Within harmonic transition-state theory on RPBE//rev-vdW-DF2, SiH2Cl2(ads) → SiH2Cl(ads) + Cl(ads) on the Mo(110) surface (remark: it probably has a faster way to split) is found to have a log10 of the forward rate constant in s⁻¹ (200 °C) of 12.5, a log10 of the forward rate constant in s⁻¹ (300 °C) of 12.6, a log10 of the forward rate constant in s⁻¹ (400 °C) of 12.6, a log10 of the backward rate constant in s⁻¹ (300 °C, per site at unit coverages) of 4.3 and a log10 of the reaction probability per collision from the gas (300 °C) of 0.0.
the reaction Al(N(CH3)2)2* + TiCpCl3* → Al(N(CH3)2)2Cl* + TiCpCl2* on Al-terminated Al3Ti(110) was studied in harmonic transition-state theory on rev-vdW-DF2 (remark: this method missed its lab check on barriers), where its log10 of the forward rate constant in s⁻¹ (200 °C, per site at unit coverages) equals 11.2, its log10 of the forward rate constant in s⁻¹ (300 °C, per site at unit coverages) equals 11.3, its log10 of the forward rate constant in s⁻¹ (400 °C, per site at unit coverages) equals 11.3 and its log10 of the backward rate constant in s⁻¹ (300 °C, per site at unit coverages) equals 2.7.
CH3NC(CH2)NCH2(ads) → CH3NC(CH2)NCH(ads) + H(ads) on the Ru(10-11) surface was studied in harmonic transition-state theory on rev-vdW-DF2 (remark: this method missed its lab check on barriers), where its log10 of the forward rate constant in s⁻¹ (200 °C) equals 9.6, its log10 of the forward rate constant in s⁻¹ (300 °C) equals 10.2, its log10 of the forward rate constant in s⁻¹ (400 °C) equals 10.7 and its log10 of the backward rate constant in s⁻¹ (300 °C, per site at unit coverages) equals 6.5.
the reaction Mo((CH3)3CN)2(N(CH3)2)(NH3)* → Mo((CH3)3CN)2(N(CH3)2)(NH2)* + H* on Mo/N-terminated β-Mo2N(001) was studied in harmonic transition-state theory on r2SCAN+rVV10//rev-vdW-DF2 (remark: the same calculation in rev-vdW-DF2 missed its lab check on barriers; the program warned about an electronic state; only an estimate, as no saddle converged), where its log10 of the forward rate constant in s⁻¹ (200 °C) equals 8.0, its log10 of the forward rate constant in s⁻¹ (300 °C) equals 8.8, its log10 of the forward rate constant in s⁻¹ (400 °C) equals 9.3 and its log10 of the backward rate constant in s⁻¹ (300 °C, per site at unit coverages) equals -5.4.
CCHCHCHCCH2CH2CO(ads) → CCHCHCHCCHCH2CO(ads) + H(ads) on the Rh(111) surface was studied in harmonic transition-state theory on RPBE//rev-vdW-DF2, where its log10 of the forward rate constant in s⁻¹ (200 °C) equals 5.3, its log10 of the forward rate constant in s⁻¹ (300 °C) equals 6.7, its log10 of the forward rate constant in s⁻¹ (400 °C) equals 7.7 and its log10 of the backward rate constant in s⁻¹ (300 °C, per site at unit coverages) equals 6.4.
Within harmonic transition-state theory on rev-vdW-DF2, the reaction HfI* + H* → Hf* + HI* on Si-terminated HfSi(210) (axes b < c < a) (remark: this method missed its lab check on barriers; only an estimate, as no saddle converged) is found to have a log10 of the forward rate constant in s⁻¹ (200 °C, per site at unit coverages) of -14.4, a log10 of the forward rate constant in s⁻¹ (300 °C, per site at unit coverages) of -9.6, a log10 of the forward rate constant in s⁻¹ (400 °C, per site at unit coverages) of -6.1 and a log10 of the backward rate constant in s⁻¹ (300 °C, per site at unit coverages) of 9.9.
SiH3SiH2SiH2(ads) → SiH2SiH2(ads) + SiH3(ads) on δ-Ni2Si(100) with Ni termination, axes b < a < c was studied in harmonic transition-state theory on r2SCAN+rVV10//rev-vdW-DF2 (remark: the same calculation in rev-vdW-DF2 missed its lab check on barriers; an adsorbate has partly split; an earlier saddle may be higher), where its log10 of the forward rate constant in s⁻¹ (200 °C) equals 11.6, its log10 of the forward rate constant in s⁻¹ (300 °C) equals 11.8 and its log10 of the forward rate constant in s⁻¹ (400 °C) equals 11.9.
Within harmonic transition-state theory on r2SCAN+rVV10//rev-vdW-DF2, SiH2I(ads) → SiHI(ads) + H(ads) on C54-TiSi2(131) (Si/Ti termination, a < b < c) (remark: the same calculation in rev-vdW-DF2 missed its lab check on barriers; the barrier may be too low, as DFT didn't follow the whole path) is found to have a log10 of the forward rate constant in s⁻¹ (200 °C) of 8.6, a log10 of the forward rate constant in s⁻¹ (300 °C) of 9.4, a log10 of the forward rate constant in s⁻¹ (400 °C) of 9.9 and a log10 of the backward rate constant in s⁻¹ (300 °C, per site at unit coverages) of 6.3.